Computed values

At the revTPSS level, a Bi-for-Ge substitution (next to 1 Ge and 3 Sn) in Sn5Ge5Si2 in #6 (1 in 10) (remark: doubtful: it includes the strain energy of another functional's geometry) shows a substitution energy of 0.80 eV.
At the SCAN+rVV10 level, a Bi-for-Te substitution in Cu2ZnSiS2Te2 in #42 (1 in 8) (remark: doubtful: it includes the strain energy of another functional's geometry) shows a substitution energy of 1.20 eV.